Compound & Space group & Case & Functional & Remark & Result \\
\hline
AuIn & Cmcm & (001) surface, 6.4 Å film & DFT-HSE06 & - & near-Fermi-level density of states (DOS, window half-width ≈ 0.2 eV) 0.414 states/eV per atom \\
Zn13Al2 & R-3m & neutral Al interstitial, 30-atom cell, Al-rich & r2SCAN+D4 & - & E$_{form}$ 0.53 eV \\
Y4PtZn2Al & R-3m & - & r2SCAN+SOC & - & near-Fermi-level density of states (DOS, window half-width ≈ 0.2 eV) 0.482 states/eV per atom \\
PdPtNi$_4$B$_2$ & Amm2 & - & DFT-HSE06 & doubtful: it relaxed to a cell whose proportions differ from the given one's by over 8% & near-Fermi-level density of states (DOS, window half-width ≈ 0.4 eV) 0.337 states/eV per atom; PtNi$_2$B–PdNi$_2$B mixing energy (Cmcm endmembers as reference) -2.042 meV/atom \\